crystal & symmetry & case & functional & remark & work function φ [eV] \\
\hline
CaNiO$_3$ & I4/mcm, tetragonal & (1 0 0) slab, d$_{slab}$ = 7.6 Å & HSE06 hybrid DFT & - & 6.03 \\
MnRh3Pt & P21/m & (010) surface, 5.7 Å film & DFT (PBEsol) & not the ground state & 5.04 \\
Mg$_4$La$_2$PtAg & Amm2, orthorhombic & (0 1 0) slab, d$_{slab}$ = 4.4 Å & r2SCAN meta-GGA & - & 3.12 \\
Sc$_2$Ti$_2$Sn$_2$O & I4/mmm, tetragonal & (1 0 0) slab, d$_{slab}$ = 8.2 Å & DFT-LDA & - & 3.75 \\
HfAu$_5$ & C2/m, monoclinic & (1 0 0) slab, d$_{slab}$ = 13.2 Å & DFT (PBEsol) & - & 5.10 \\
La$_2$Pd$_2$SiAs & P-6m2, hexagonal & (11-20) slab, d$_{slab}$ = 10.7 Å & HSE06 hybrid DFT & - & 3.76 \\
TaIr5 & Cmmm & (010) surface, 5.8 Å film & r2SCAN+rVV10 & - & 5.11 \\
HfZr$_3$Sb$_2$P$_2$ & P3m1, trigonal & (11-20) slab, d$_{slab}$ = 7.6 Å & DFT (PBEsol) & - & 4.07 \\
Ti$_3$PdNi$_2$ & P4/mmm, tetragonal & (1 1 0) slab, d$_{slab}$ = 7.9 Å & DFT (PBEsol) & - & 4.03 \\
Mg2InN & P63/mmc & (11-20) surface, 4.8 Å film & r2SCAN meta-GGA & - & 4.09 \\
MgRh3In2 & Cmmm & (010) surface, 20.1 Å film & DFT (PBEsol) & - & 4.48 \\
YCuPb & - & thin (10-10)-oriented layer, ~8 Å thick, outermost Cu replaced by Au & HSE06 hybrid DFT & - & 4.73 \\
PdAgSn$_2$ & - & thin (11-20)-oriented layer, ~10 Å thick, outermost Sn replaced by Bi & DFT (PBEsol) & - & 4.36 \\
Sc$_2$ZnN & Cmcm, orthorhombic & (1 1 0) slab, d$_{slab}$ = 9.3 Å & DFT (PBEsol) & - & 2.71 \\
LiCrSe$_2$ & - & thin (11-20)-oriented layer, approximately 7 Å thick, {110} in cubic notation & WC & - & 4.61 \\
Sc$_4$Pd$_2$CuIn & R-3m, rhombohedral & (10-10) slab, d$_{slab}$ = 6.8 Å & HSE12 & - & 3.42 \\
Ti2NbRu6Al3 & P-3m1 & (10-10) surface, 3.7 Å film & optPBE-vdW & - & 4.44 \\
Pd$_7$Cu$_5$ & C2/m, monoclinic & (1 0 0) slab, d$_{slab}$ = 7.2 Å & DFT (PBEsol) & doubtful: the cells may differ in a second way, such as a distortion that only some of them made, so their differences needn't come from the stated change & 5.15 \\
Sr$_2$MnTeO$_6$ & I4/m, tetragonal & (1 0 0) slab, d$_{slab}$ = 8.4 Å & r2SCAN+rVV10 & not the ground state & 5.14 \\
BaIr$_2$BAs & I4mm, tetragonal & (1 0 0) slab, d$_{slab}$ = 11.9 Å & DFT (PBEsol) & - & 3.79 \\
LaAlGe$_2$ & - & thin (001)-oriented layer, ~7 Å thick, indexed on the ordered crystal's axes, outermost Al replaced by Sn & HSE12s+SOC & - & 4.10 \\
Y$_5$CS$_5$ & C2/m, monoclinic & (1 0 0) slab, d$_{slab}$ = 11.5 Å & DFT (PBEsol) & - & 3.51 \\
MgLaZnIn$_2$ & I-4m2, tetragonal & (1 0 0) slab, d$_{slab}$ = 4.5 Å & r2SCAN+rVV10 & - & 3.64 \\
Au$_4$Cu$_3$ & I4/mmm, tetragonal & (1 0 0) slab, d$_{slab}$ = 5.8 Å & r2SCAN+SOC & - & 4.78 \\